Task: estimate the r2SCAN+rVV10 result for the TmIn₃(110)/silver aluminum selenide (101) interface.
Answer: minimum atom–atom distance between film and substrate 2.68 Å and interface dipole -0.997 eV

Task: estimate the r2SCAN+rVV10 with HSE06 band edges result for CaPtO₃(010) covered by copper zinc silicon sulfide (010).
Answer: valence-band offset (Cu₂ZnSiS₄ minus CaPtO₃) -1.58 eV and conduction-band offset (Cu₂ZnSiS₄ minus CaPtO₃) -1.99 eV

Task: estimate the r2SCAN+rVV10 result for a bilayer with bismuth oxychloride on top of SnSb₂Te₄.
Answer: binding energy per unit area 12.3 meV/Å^2, vdW gap width 3.50 Å and interface dipole -0.0220 eV

Q: What does r2SCAN with HSE06 band edges give for a gadolinium contact on InGaP₂(001) (remark: this method failed a lab check: a barrier's change between two contacts on one III–V crystal; this method failed a lab check: a barrier's change between two nitrides or other such compounds on Si or Ge; 4f levels left out)?
A: The electron barrier height is 0.465 eV and the hole barrier height is 1.27 eV.

Q: What does r2SCAN+rVV10 give for the copper(111)/zinc cyanamide (110) interface (remark: this method failed a lab check: work of separation)?
A: The work of separation (WoS) is 0.868 J/m².

Q: What does r2SCAN+rVV10 give for Fm-3m Pt(110) on Fd-3m CoAl2O4(110), fit 2 (remark: this method failed a lab check: work of separation)?
A: The work of separation (WoS) is 1.58 J/m².

Q: What does r2SCAN+rVV10 give for Fd-3m YIr2(111) on R-3m PdCoO2(0001)?
A: The work of separation (WoS) is 4.62 J/m², the minimum atom–atom distance between film and substrate is 1.96 Å and the Φ(YIr₂) − Φ(PdCoO₂) is -4.22 eV.

Q: What does a dielectric-dependent hybrid + spin-orbit coupling give for the KTaₓSb₁₋ₓO₃ (x = 0.5)/strontium titanate heterojunction, strained to Sr₀.₅Pb₀.₅TiO₃ (001)?
A: The valence-band offset (KTa₀.₅Sb₀.₅O₃ minus SrTiO₃) is -0.883 eV, the theoretical bandgap of KTa₀.₅Sb₀.₅O₃ is 5.40 eV and the theoretical bandgap of SrTiO₃ is 3.45 eV.

Task: estimate the r2SCAN+rVV10 result for the lithium orthotantalate (001)/zinc indium selenide (100) interface.
Answer: work of separation (WoS) 0.208 J/m², minimum atom–atom distance between film and substrate 2.74 Å and interface dipole 0.377 eV

Task: estimate the r2SCAN+rVV10 result for bilayer PbAs2Te4.
Answer: layer-breathing force constant per unit area (K_z) 28.6 GPa/nm, tangential stiffness 15.5 GPa/nm and gap between the layers' outermost nuclei 2.99 Å

Q: What does r2SCAN+rVV10 give for the nickel disilicide (110)/calcium pyrotantalate (110) interface (remark: this method failed a lab check: work of separation)?
A: The work of separation (WoS) is 0.806 J/m².

Task: estimate the r2SCAN+rVV10 result for LaPtGe₂ (Cmcm).
Answer: adhesion energy per unit area on MgO(001) at the r²SCAN+rVV10 level 0.79 J/m²

Task: estimate the r2SCAN+rVV10 result for the lead(001)/Ti-terminated calcium titanate (010) interface (remark: this method failed a lab check: a work of adhesion's change between two substrates).
Answer: interfacial cleavage energy 0.480 J/m², adhesion energy W_ad (capped at twice the metal's surface energy) 0.484 J/m² and Young–Dupré contact angle 87.9 deg

Q: What does HSE06 with r2SCAN's spin-orbit shift give for a bilayer with bismuth telluroiodide on top of lead iodide?
A: The theoretical bandgap of PbI₂ is 2.54 eV and the theoretical bandgap of BiTeI is 1.17 eV.

Q: What does r2SCAN+rVV10 with HSE06 band edges give for AlInAs₂(001) [zincblende (100)] covered by hexagonal molybdenum ditelluride (0001)?
A: The valence-band offset (MoTe₂ minus AlInAs₂) is -0.485 eV and the conduction-band offset (MoTe₂ minus AlInAs₂) is -0.674 eV.

Q: What does r2SCAN+rVV10 with HSE06 band edges give for Pm-3m FeNi3(100) on I222 Ag2BaSnS4(001) (remark: this method failed a lab check: a barrier's change between two metals on one substrate)?
A: The electron barrier height is 1.00 eV and the hole barrier height is 0.317 eV.